monoclinic HfZrSSe₃ (Cm), 2D form, 3-layer
functional: HSE06+D3
mean distance to the nearest neighbour: 2.600 Å
height between the outermost atoms: 15.76 Å
mean spacing of the layers: 6.301 Å

(110)-oriented cubic ScNi surface (Pm-3m), d_slab = 17.7 Å
functional: r2SCAN
mean distance to the nearest neighbour: 2.652 Å
distance between the film's outermost nuclei: 15.67 Å
shortest distance between two atoms: 2.529 Å

(100)-oriented tetragonal MnAu₂Ag surface (I-4m2), d_slab = 8.0 Å
functional: r2SCAN
mean distance to the nearest neighbour: 2.804 Å
distance between the film's outermost nuclei: 6.175 Å
shortest distance between two atoms: 2.779 Å

(11-20)-oriented hexagonal Zr₄AsN₂S surface (P-6m2), d_slab = 6.8 Å
functional: r2SCAN
mean distance to the nearest neighbour: 2.305 Å
distance between the film's outermost nuclei: 5.817 Å
shortest distance between two atoms: 2.157 Å

Hf₂CuGe, (010) thin film, roughly 8 angstroms thick, using the ordered phase's crystallographic axes, outermost copper atoms replaced by gold
functional: PBEsol
mean distance to the nearest neighbour: 2.569 Å
height between the outermost atoms: 6.074 Å
distance from a replaced site to the nearest atom of the rest of the film: 2.735 Å

(10-10)-oriented rhombohedral IrRh₂NiAl₄ surface (R-3m), d_slab = 6.0 Å
functional: r2SCAN
mean distance to the nearest neighbour: 2.452 Å
distance between the film's outermost nuclei: 4.782 Å
shortest distance between two atoms: 2.315 Å

Ni8Cu (I4/mmm), (110) surface, 20.8 Å film
functional: r2SCAN
mean distance to the nearest neighbour: 2.432 Å
distance between the film's outermost nuclei: 19.12 Å
shortest distance between two atoms: 2.403 Å

(10-11)-oriented rhombohedral Co₃Ga₂Al₂ surface (R-3m), d_slab = 10.2 Å
functional: PBEsol
mean distance to the nearest neighbour: 2.370 Å
distance between the film's outermost nuclei: 9.194 Å
shortest distance between two atoms: 2.309 Å

Au8InSn2 (C2/m), (001) surface, 6.4 Å film
functional: PBEsol
mean distance to the nearest neighbour: 2.771 Å
distance between the film's outermost nuclei: 5.230 Å
shortest distance between two atoms: 2.696 Å

(110)-oriented cubic PuRu surface (Pm-3m), d_slab = 14.1 Å
functional: PBEsol
remark: doubtful
mean distance to the nearest neighbour: 2.791 Å
distance between the film's outermost nuclei: 11.98 Å
shortest distance between two atoms: 2.619 Å

K2PbSn2Se4 (C2/m), (010) surface, 6.2 Å film
functional: HSE06
mean distance to the nearest neighbour: 2.751 Å
distance between the film's outermost nuclei: 4.170 Å
shortest distance between two atoms: 2.463 Å

(010)-oriented monoclinic InGa₄As₄Sb surface (Cm), d_slab = 4.1 Å
functional: HSE06
mean distance to the nearest neighbour: 2.447 Å
distance between the film's outermost nuclei: 2.869 Å
shortest distance between two atoms: 2.398 Å

(001)-oriented tetragonal PtPd₈ surface (I4/mmm), d_slab = 7.8 Å
functional: r2SCAN
mean distance to the nearest neighbour: 2.716 Å
distance between the film's outermost nuclei: 5.846 Å
shortest distance between two atoms: 2.701 Å

wurtzite LiBr (P63mc), (10-10) surface, 3.6 Å film
functional: PBEsol
mean distance to the nearest neighbour: 2.426 Å
distance between the film's outermost nuclei: 1.638 Å
shortest distance between two atoms: 2.426 Å

(110)-oriented tetragonal Pd₅Zn₄Al surface (P4/mmm), d_slab = 4.4 Å
functional: r2SCAN
mean distance to the nearest neighbour: 2.578 Å
distance between the film's outermost nuclei: 2.407 Å
shortest distance between two atoms: 2.545 Å

(010)-oriented orthorhombic Sr₃Zn₂Sn₂ surface (Immm), d_slab = 12.0 Å
functional: r2SCAN
mean distance to the nearest neighbour: 2.920 Å
distance between the film's outermost nuclei: 9.852 Å
shortest distance between two atoms: 2.409 Å